HSE06 run on BaPO3 in R3m finished: density = 2.811 g/cm³, mean distance to the nearest neighbour = 1.745 Å, lattice constant a = 6.233 Å, lattice constant c = 22.79 Å, mean distance from the P site to its 6 nearest neighbours = 2.627 Å